Calculated properties

According to DFT-LDA, O incorporated on the F sublattice in lithium fluoride [I4/mmm, no. 139] (6.25% O doping, -1.6% biaxial strain in the (001) plane) has a theoretical widest gap near the Fermi level of 7.333 eV and a theoretical gap between filled and empty levels of 0.167 eV. In experiments on undoped LiF (Fm-3m), the band gap is 13.6 eV (direct, at zone centre).

According to r2SCAN meta-GGA, ordered Zn0.5Cd0.5As2 [F222, no. 22] has a volume of 23.4 Å³/atom.

At the PET-OMat-S (machine-learned potential) level, Rh3Ru4Ti [Pmm2] shows a shear modulus (Hill average) of 122.9 GPa, a Young's modulus (Hill average) of 316.4 GPa, a highest zone-centre vibration of the computed cell of 239.4 cm⁻¹, a Poisson's ratio (Hill average) of 0.287, a longitudinal speed of sound in a polycrystal of 6.057 km/s and a transverse speed of sound in a polycrystal of 3.308 km/s.

At the r²SCAN+SOC level, In incorporated on the Mo sublattice in Al5Mo [R-3c, no. 167] (1-in-8 replacement) shows a substitution energy of 3.95 eV.